First-principles data

* gas-phase ion-pair formation e⁻ + Fe(C2Me2)(CO)4 → Fe(C2Me2)(CO)3⁻ + CO⁺ + e⁻, C2Me2: 2-butyne: ωB97M-V//ωB97X-D3(BJ) (remark: not checked against measurements; the double hybrid and the other functionals disagree) thermochemical threshold energy at 0 K 13.47 eV
* gas-phase ion-pair formation e⁻ + Hf(NH2)3(NMe2) → Hf(NH2)3⁺ + NMe2⁻ + e⁻: CCSD(T)//ωB97X-D3(BJ) (remark: not checked against measurements) thermochemical threshold energy at 0 K 9.43 eV
* gas-phase dipolar dissociation e⁻ + AuCl(PF₃) → AuCl⁻ + PF₃⁺ + e⁻: CCSD(T)//ωB97X-D3(BJ) (remark: not checked against measurements) thermochemical threshold energy at 0 K 11.55 eV
* gas-phase ion-pair formation e⁻ + Sn(tBu)(NMe2)3 → Sn(tBu)(NMe2)2⁻ + NMe2⁺ (rearranged) + e⁻: B2GP-PLYP-D3(BJ)//ωB97X-D3(BJ) (remark: not checked against measurements) thermochemical threshold energy at 0 K 6.24 eV
* gas-phase dissociative electron attachment e⁻ + SeCl(OSiMe3) → Se(OSiMe3) + Cl⁻: CCSD(T)//ωB97X-D3(BJ) (remark: not checked against measurements) thermochemical threshold energy at 0 K -0.90 eV
* the gas-phase dissociative ionization e⁻ + W(CO)5(PMe3) → W(CO)4(PMe3) + CO⁺ + 2 e⁻: r²SCAN-D4//ωB97X-D3(BJ) (remark: not checked against measurements) thermochemical threshold energy at 0 K 15.97 eV
* gas-phase dissociative electron attachment e⁻ + LaH(tBu)2 → LaH(tBu) + tBu⁻: r²SCAN-D4//ωB97X-D3(BJ) (remark: not checked against measurements) thermochemical threshold energy at 0 K 2.42 eV
* gas-phase dissociative ionization e⁻ + PMe2(NEtMe) → PMe(NEtMe)⁺ + CH3 + 2 e⁻: B2GP-PLYP-D3(BJ)//ωB97X-D3(BJ) (remark: not checked against measurements) thermochemical threshold energy at 0 K 8.92 eV
* gas-phase ion-pair formation e⁻ + ZnCl(NMe2) → ZnCl⁻ + NMe2⁺ (rearranged) + e⁻: B2GP-PLYP-D3(BJ)//ωB97X-D3(BJ) (remark: not checked against measurements) thermochemical threshold energy at 0 K 6.48 eV
* Pt(CO)₃⁻ formation by DEA to Pt(CO)₃(py) with loss of pyridine in the gas phase, py: pyridine: ωB97M-V//ωB97X-D3(BJ) (remark: not checked against measurements) thermochemical threshold energy at 0 K -0.83 eV
* the gas-phase ion-pair formation e⁻ + Co(CF3)(CO)4 → Co(CO)4⁺ + CF3⁻ + e⁻: ωB97M-V//ωB97X-D3(BJ) (remark: not checked against measurements; far from the other functionals; a ground state's spin is unsure) thermochemical threshold energy at 0 K 7.38 eV
* the gas-phase dissociative ionization e⁻ + Zr(SiH3)(NMe2)3 → Zr(NMe2)3 + SiH3⁺ + 2 e⁻: B2GP-PLYP-D3(BJ)//ωB97X-D3(BJ) (remark: not checked against measurements) thermochemical threshold energy at 0 K 10.97 eV